Simulation summary

face-centered cubic Rh(3 1 1) surface, 12.5 Å thick film by PBE -> electron work function 4.55 eV; vs experiment: Rh (Fm-3m): work function = 4.72 eV (thermionic)
Ti2ZrCN2(1 1 0) surface (I4mm), 8.7 Å thick film by r2SCAN -> electron work function 2.76 eV
RuNi, film, in (100) orientation,, ~8 Å thick ({111} of the parent cubic lattice), outermost Ni replaced by Cu by PBEsol -> electron work function 4.88 eV
MnBi2Te4, point defect V_Mn^{×} in a sheet, with +0.8% equibiaxial in-plane strain applied to a 28-atom cell by PBEsol -> electron work function 4.77 eV
BaSrCuO3(0 1 0) surface (Imm2), 4.0 Å thick film by PBE -> electron work function 2.80 eV
Sb2Te3, point defect Bi_Te (6-fold site) in a sheet, doped with 16.7% bismuth, biaxially strained in-plane by -0.5% by PW91 -> electron work function 4.62 eV
MgYAg(10-10) surface (P-62m), 13.1 Å thick film by optB88-vdW -> electron work function 2.72 eV
IrPtSi2(1 0 0) surface (Pmn2_1), 7.1 Å thick film by WC -> electron work function 4.95 eV
Pd2InSb, film, in (100) orientation,, roughly 8 angstroms thick, using the ordered phase's crystallographic axes, outermost indium atoms replaced by gold by WC -> electron work function 5.04 eV
AuGa(0 0 1) surface (Pnma), 16.1 Å thick film by PBE+D4 -> electron work function 4.10 eV
WTe2, I substituting for Te in a sheet, under +2% of biaxial strain in its plane, 4.17% I by PBEsol (remark: doubtful) -> electron work function 3.76 eV
Mn2AlSb, film, in (100) orientation,, ~10 Å thick, indexed on the ordered crystal's axes by PBE -> electron work function 4.26 eV
Mn3Sn(0001) surface (P6_3/mmc), 6.4 Å thick film by RPBE -> electron work function 4.05 eV
CoAgAl2(1 1 0) surface (P4/mmm), 6.1 Å thick film by LDA -> electron work function 4.78 eV
3C-Ag(0 0 1) surface, 8.2 Å thick film by revPBE -> electron work function 3.95 eV; vs experiment: work function = 4.64 eV (fcc, single crystal, (001) face)
HfZrSi2 (Pmc21), (010) surface, 5.2 Å film by PBEsol -> electron work function 4.03 eV
CoPt3Ni2 (P4/mmm), (110) surface, 7.5 Å film by PBEsol -> electron work function 5.33 eV
Ti(0 0 1) surface (Fm-3m), 10.1 Å thick film by PBEsol -> electron work function 4.11 eV; vs experiment: Ti (phase not stated): work function = 4.16 eV (thermal work function, thermionic)
RuCuAl4 (I422), (100) surface, 11.9 Å film by rev-vdW-DF2 -> electron work function 4.30 eV
Mn2PAs(0 1 0) surface (Pmc2_1), 17.7 Å thick film by PBEsol -> electron work function 3.77 eV
B1 NbC(0 0 1) surface, 9.0 Å thick film by PBEsol -> electron work function 3.69 eV; vs experiment: NbC (Fm-3m): work function = 3.8 eV
ZrNbN2(11-20) surface (P-6m2), 9.2 Å thick film by r2SCAN -> electron work function 3.89 eV
Zr2Ti3N5 (C2/m), (001) surface, 4.9 Å film by PBEsol -> electron work function 2.35 eV
CoFe3(1 1 0) surface (P4/mmm), 4.0 Å thick film by PBEsol -> electron work function 4.86 eV